Simulation summary

Task: estimate the AMSET without the carriers' screening of phonons (r²SCAN's bands fitted to HSE06's, with spin-orbit coupling) result for Bi2In4S9 (space group No. 11).
Answer: POP share of the total electron scattering rate at 900 K (pure crystal) 96 %, ratio of the maximum n-type power factor along the best axis to the worst-axis power factor at the same carrier concentration (AMSET, 900 K) 20.9, maximum n-type power factor along the best axis at 900 K (AMSET) 6.8 μW/(cm K²), electrical conductivity at an electron concentration of 10¹⁹ cm⁻³ and 900 K (AMSET) 4 S/cm and μ_n from AMSET at 900 K and 10¹⁹ electrons/cm³ 2 cm²/Vs

Q: What does AMSET without the carriers' screening of phonons (r²SCAN's bands fitted to HSE06's, with spin-orbit coupling) give for ordered CdSe0.8S0.2 (space group No. 156)?
A: The POP share of the total electron scattering rate at 900 K (pure crystal) is 95 %, the ratio of the maximum n-type power factor along the best axis to the worst-axis power factor at the same carrier concentration (AMSET, 900 K) is 2.6, the maximum n-type power factor along the best axis at 900 K (AMSET) is 4.3 μW/(cm K²), the electrical conductivity at an electron concentration of 10¹⁹ cm⁻³ and 900 K (AMSET) is 93 S/cm and the μ_n from AMSET at 900 K and 10¹⁹ electrons/cm³ is 58 cm²/Vs.

Q: What does AMSET without the carriers' screening of phonons (r²SCAN's bands fitted to HSE06's, with spin-orbit coupling) give for AuGaTe4Zn2 (space group No. 121) (temperature: 900, bands: hse06, carriers: electrons, doping: 19)?
A: The POP share of the total electron scattering rate at 900 K (pure crystal) is 88 %, the electron POP scattering rate at 900 K (undoped crystal) is 42.2 per ps, the electrical conductivity at an electron concentration of 10¹⁹ cm⁻³ and 900 K (AMSET) is 297 S/cm and the Seebeck coefficient calculated with AMSET at 900 K and an electron concentration of 10¹⁹ cm⁻³ is -168 μV/K.

Q: What does AMSET without the carriers' screening of phonons (r²SCAN's bands fitted to HSE06's, with spin-orbit coupling) give for FeSi2 (space group Cmce)?
A: The POP share of the total electron scattering rate at 900 K (pure crystal) is 88 %, the ratio of the maximum n-type power factor along the best axis to the worst-axis power factor at the same carrier concentration (AMSET, 900 K) is 1.3, the maximum n-type power factor along the best axis at 900 K (AMSET) is 16.3 μW/(cm K²), the electrical conductivity at an electron concentration of 10¹⁹ cm⁻³ and 900 K (AMSET) is 2 S/cm and the μ_n from AMSET at 900 K and 10¹⁹ electrons/cm³ is 1 cm²/Vs.

Q: What does AMSET without the carriers' screening of phonons (r²SCAN's bands fitted to HSE06's, with spin-orbit coupling) give for LiMoO2 (space group No. 2)?
A: The POP share of the total electron scattering rate at 900 K (pure crystal) is 95 %, the ratio of the maximum n-type power factor along the best axis to the worst-axis power factor at the same carrier concentration (AMSET, 900 K) is 107.5, the maximum n-type power factor along the best axis at 900 K (AMSET) is 32.3 μW/(cm K²) and the μ_n from AMSET at 900 K and 10¹⁹ electrons/cm³ is 2 cm²/Vs.

Task: estimate the AMSET without the carriers' screening of phonons (r²SCAN's bands fitted to HSE06's, with spin-orbit coupling) result for Al2GaInSb4 (space group No. 82) (temperature: 900, bands: hse06, carriers: electrons, doping: 19).
Answer: POP share of the total electron scattering rate at 900 K (pure crystal) 71 %, electron POP scattering rate at 900 K (undoped crystal) 27.6 per ps and Seebeck coefficient calculated with AMSET at 900 K and an electron concentration of 10¹⁹ cm⁻³ -347 μV/K

Task: estimate the AMSET without the carriers' screening of phonons (r²SCAN's bands fitted to HSE06's, with spin-orbit coupling) result for LaNa6Sb3 (space group No. 166).
Answer: POP share of the total electron scattering rate at 900 K (pure crystal) 96 %, ratio of the maximum n-type power factor along the best axis to the worst-axis power factor at the same carrier concentration (AMSET, 900 K) 177.2, maximum n-type power factor along the best axis at 900 K (AMSET) 12.1 μW/(cm K²), electrical conductivity at an electron concentration of 10¹⁹ cm⁻³ and 900 K (AMSET) 16 S/cm and μ_n from AMSET at 900 K and 10¹⁹ electrons/cm³ 6 cm²/Vs

Task: estimate the AMSET without the carriers' screening of phonons (r²SCAN's bands fitted to HSE06's, with spin-orbit coupling) result for As2CdCl2 (space group No. 166) (temperature: 900, bands: hse06, carriers: electrons, doping: 19).
Answer: POP share of the total electron scattering rate at 900 K (pure crystal) 84 %, electron POP scattering rate at 900 K (undoped crystal) 113.5 per ps, electrical conductivity at an electron concentration of 10¹⁹ cm⁻³ and 900 K (AMSET) 66 S/cm and Seebeck coefficient calculated with AMSET at 900 K and an electron concentration of 10¹⁹ cm⁻³ -307 μV/K

Q: What does AMSET without the carriers' screening of phonons (r²SCAN's bands fitted to HSE06's, with spin-orbit coupling) give for CsGeSb3Sn2 (space group No. 62) (temperature: 900, bands: hse06, carriers: electrons, doping: 19)?
A: The POP share of the total electron scattering rate at 900 K (pure crystal) is 78 %, the electron POP scattering rate at 900 K (undoped crystal) is 119.2 per ps and the Seebeck coefficient calculated with AMSET at 900 K and an electron concentration of 10¹⁹ cm⁻³ is -452 μV/K.

Q: What does AMSET without the carriers' screening of phonons (r²SCAN's bands fitted to HSE06's, with spin-orbit coupling) give for Ni3O8Zn2 (space group No. 12)?
A: The POP share of the total electron scattering rate at 900 K (pure crystal) is 93 %, the ratio of the maximum n-type power factor along the best axis to the worst-axis power factor at the same carrier concentration (AMSET, 900 K) is 2.1, the maximum n-type power factor along the best axis at 900 K (AMSET) is 19.8 μW/(cm K²), the electrical conductivity at an electron concentration of 10¹⁹ cm⁻³ and 900 K (AMSET) is 5 S/cm and the μ_n from AMSET at 900 K and 10¹⁹ electrons/cm³ is 3 cm²/Vs.

Q: What does AMSET without the carriers' screening of phonons (r²SCAN's bands fitted to HSE06's, with spin-orbit coupling) give for Bi2CaMg4Sn (space group No. 194)?
A: The POP share of the total electron scattering rate at 900 K (pure crystal) is 91 %, the ratio of the maximum n-type power factor along the best axis to the worst-axis power factor at the same carrier concentration (AMSET, 900 K) is 2.4, the maximum n-type power factor along the best axis at 900 K (AMSET) is 48.8 μW/(cm K²), the electrical conductivity at an electron concentration of 10¹⁹ cm⁻³ and 900 K (AMSET) is 94 S/cm and the μ_n from AMSET at 900 K and 10¹⁹ electrons/cm³ is 43 cm²/Vs.

Task: estimate the AMSET without the carriers' screening of phonons (r²SCAN's bands fitted to HSE06's, with spin-orbit coupling) result for AgCu3O2 (space group No. 166) (temperature: 900, bands: hse06, carriers: electrons, doping: 19).
Answer: POP share of the total electron scattering rate at 900 K (pure crystal) 81 %, electron POP scattering rate at 900 K (undoped crystal) 156.5 per ps and Seebeck coefficient calculated with AMSET at 900 K and an electron concentration of 10¹⁹ cm⁻³ -480 μV/K

Task: estimate the AMSET without the carriers' screening of phonons (r²SCAN's bands fitted to HSE06's, with spin-orbit coupling) result for SnGeSeS (space group Pmc21).
Answer: POP share of the total electron scattering rate at 900 K (pure crystal) 93 %, ratio of the maximum n-type power factor along the best axis to the worst-axis power factor at the same carrier concentration (AMSET, 900 K) 1.5, maximum n-type power factor along the best axis at 900 K (AMSET) 25.0 μW/(cm K²), electrical conductivity at an electron concentration of 10¹⁹ cm⁻³ and 900 K (AMSET) 31 S/cm and μ_n from AMSET at 900 K and 10¹⁹ electrons/cm³ 19 cm²/Vs

Q: What does AMSET without the carriers' screening of phonons (r²SCAN's bands fitted to HSE06's, with spin-orbit coupling) give for AlGaRb2Sn4 (space group No. 4) (temperature: 900, bands: hse06, carriers: electrons, doping: 19)?
A: The POP share of the total electron scattering rate at 900 K (pure crystal) is 81 %, the electron POP scattering rate at 900 K (undoped crystal) is 22.4 per ps and the Seebeck coefficient calculated with AMSET at 900 K and an electron concentration of 10¹⁹ cm⁻³ is -370 μV/K.

Task: estimate the AMSET without the carriers' screening of phonons (r²SCAN's bands fitted to HSE06's, with spin-orbit coupling) result for ordered Mg0.75Cd0.25Sb2 (space group No. 21) (temperature: 900, bands: hse06, carriers: electrons, doping: 19).
Answer: POP share of the total electron scattering rate at 900 K (pure crystal) 81 %, electron POP scattering rate at 900 K (undoped crystal) 72.9 per ps, electrical conductivity at an electron concentration of 10¹⁹ cm⁻³ and 900 K (AMSET) 89 S/cm and Seebeck coefficient calculated with AMSET at 900 K and an electron concentration of 10¹⁹ cm⁻³ -408 μV/K

Q: What does AMSET without the carriers' screening of phonons (r²SCAN's bands fitted to HSE06's, with spin-orbit coupling) give for AlGaNa2Sn4 (space group No. 4) (temperature: 900, bands: hse06, carriers: electrons, doping: 19)?
A: The POP share of the total electron scattering rate at 900 K (pure crystal) is 90 %, the electron POP scattering rate at 900 K (undoped crystal) is 27.5 per ps and the Seebeck coefficient calculated with AMSET at 900 K and an electron concentration of 10¹⁹ cm⁻³ is -265 μV/K.